Calculations on a pair of neutral Zn and Ag atoms in vacuum (lowest electronic state found) with scalar-relativistic r2SCAN yield a highest occupied orbital energy (1.3 Å apart) of -3.86 eV, a highest occupied orbital energy (1.4 Å apart) of -3.90 eV, a highest occupied orbital energy (1.5 Å apart) of -3.95 eV, a highest occupied orbital energy (1.6 Å apart) of -4.01 eV, a highest occupied orbital energy (1.8 Å apart) of -4.11 eV and a highest occupied orbital energy (2 Å apart) of -4.20 eV. With r2SCAN on r2SCAN+rVV10 geometries, we obtain for a vacuum-separated Hf0.5Zr0.5O2 (101) slab containing 5 cation planes and constructed from the tetragonal structure (space group P42/nmc) (indexed on a 3.6 × 3.6 × 5.2 Å cell, Hf and Zr in alternate planes, with 3 H2O taken up on each face per 45 Å² cell) (remark: not checked against measurements) an energy of the crystal that it was cut from relative to the bulk monoclinic (P21/c) phase of 114.1 meV per cation. Calculations on the reaction Ru(tmm)(CO)3* → Ru(CH2C(CH)CH2)(CO)3* + H* on Al-terminated RuAl(100) (tmm: trimethylenemethane) with harmonic transition-state theory on optB88-vdW//rev-vdW-DF2 (remark: the same calculation in rev-vdW-DF2 missed its lab check on barriers) yield a log10 of the forward rate constant in s⁻¹ (200 °C) of 0.4, a log10 of the forward rate constant in s⁻¹ (300 °C) of 2.6, a log10 of the forward rate constant in s⁻¹ (400 °C) of 4.1, a log10 of the backward rate constant in s⁻¹ (300 °C, per site at unit coverages) of -9.8 and a log10 of the reaction probability per collision from the gas (300 °C) of -0.6. Calculations on an In atom (neighbours O at 2.08, 2.09, 2.13, 2.24 and 2.27 Å; nearest metal Ga at 2.99 Å; 2.59 Å from the defect) at an O vacancy (charge +1; the missing O was bonded to 3 In and 1 Ga; nearest metals Ga at 1.8 Å, In at 2.4 Å, In at 2.5 Å, In at 2.6 Å and Zn at 3.0 Å) in amorphous oxide with a metal composition of In:Ga:Zn = 1:3:2 with DFT-r2SCAN (remark: not checked against measurements; a learned potential made the glass; this method's Ga and In couplings were 30 to 70% too small in two measured radicals; the isotropic part lacks core polarization; this form is never the stable one in HSE06) yield an isotropic ¹¹⁵In hyperfine coupling of 119 MHz, a principal ¹¹⁵In hyperfine value (smallest in size) of 115 MHz, a principal ¹¹⁵In hyperfine value (middle in size) of 116 MHz and a principal ¹¹⁵In hyperfine value (largest in size) of 126 MHz. With r2SCAN on r2SCAN+rVV10 geometries, we obtain for intact adsorbed 1,3-dimethylimidazol-2-ylidene on hydroxylated monoclinic HfO2 (-111) facet with 2.3 terminal OH and 2.3 μ-OH groups per nm² (coverage 0.76 per nm²) a shift of the vacuum level by the adsorbate (relative to the adsorbate-free surface) of -1.13 eV. With DFT-r2SCAN, we obtain for Cl on the O site (Cl_O) in A-type lanthanum oxide (on the 1a site with 6 La + 6 O neighbours at a mean 2.94 Å) a distance from the Cl atom to its nearest neighbour, La (charge +1) of 2.92 Å and a displacement of the Cl atom from the lattice site (charge +1) of 0.00 Å. Calculations on H in an interstitial position (H_i) in calcium fluoride (CaF2) [#225] (charge -1, atom: Ca with 8 F at 2.25 to 2.37 Å, 4.7 Å from the defect) with DFT-r2SCAN yield a Bader charge of Ca (ground state) of 1.68 e. With RPBE on rescaled r2SCAN geometries, we obtain for F in an interstitial position (F_i) in titanium monosilicide (TiSi) [#62] (under 1 bar each of HF and H2, if no compound forms) (remark: not checked against measurements) a log10 of the solubility in F atoms per host atom (100 °C) of -40.0, a log10 of the solubility in F atoms per host atom (400 °C) of -24.4 and a log10 of the solubility in F atoms per host atom (800 °C) of -17.1. With DFT-HSE06, we obtain for B2 IrAl [Pm-3m] (r2SCAN structure) a ballistic conductance per area (across the (001) plane) of 0.287 ×10¹⁵ S/m², a ballistic conductance per area (across the (110) plane) of 0.278 ×10¹⁵ S/m² and a ballistic conductance per area (across the (111) plane) of 0.277 ×10¹⁵ S/m². Calculations on the gas-phase reaction AsMe3 + H2O → AsMe2(OH) + CH4 with transition-state theory on PBE0-D3(BJ) (remark: not checked against measurements; the barrier from the reactants' complex may be much higher) yield a log10 of the rate per molecule in s⁻¹ under 100 Pa of the co-reactant (200 °C) of -23.7, a log10 of the rate per molecule in s⁻¹ under 100 Pa of the co-reactant (300 °C) of -19.0 and a log10 of the rate per molecule in s⁻¹ under 100 Pa of the co-reactant (400 °C) of -15.7. Calculations on an O atom (bonded to N, and to Al of the surface) of intact adsorbed N2O on bare α-Al2O3(0001) (coverage 0.73 per nm²) with r2SCAN on r2SCAN+rVV10 geometries (remark: less sure, as electrons probably drifted into a level that the hole pulls down) yield a Bader charge of O (with the core hole, counting its charge) of -0.30 e and an adsorbate's gain of Bader electrons with the core hole (which overstates the charge transfer) of 0.30. Calculations on the reaction O-Mo(NtBu)2(NMe2)* → O-MoH(NtBu)2* + MeN=CH2 (β-hydride elimination; following O-H* + Mo(NtBu)2(NMe2)2 → O-Mo(NtBu)2(NMe2)* + HNMe2; the grafted Mo is bonded to one O of the surface) on α-cristobalite SiO2(101) surface with a single-silanol density of 4.9 nm⁻² (1.63 nm² cell) with RPBE//r2SCAN+rVV10 (remark: not checked against measurements) yield an activation barrier of 2.42 eV, a reverse barrier (from the adsorbed products) of 0.54 eV and an overall barrier (largest rise from any state to a later one, desorption included) of 2.42 eV.